Computed values

We ran optB88-vdW//rev-vdW-DF2 on the reaction Co(acac)2* → Co(CH3C(O)CHC(CH2)O)(acac)* + H* on Si-terminated CoSi2(111) (acac: acetylacetonate) (remark: the same calculation in rev-vdW-DF2 missed its lab check) and found that its activation barrier from the adsorbed reactant is 0.41 eV and its energy of the transition state relative to the gas-phase reactant is -1.58 eV.
When the reactant complex of the gas-phase protolysis IrF6 + N2H4 → Ir(NH2NH)F5 + HF (quartet) is calculated with ωB97X-D3(BJ), the H-F distance (bond that the reaction forms) is 1.58 Å and the H-F Mayer bond order (bond that the reaction forms) is 0.13.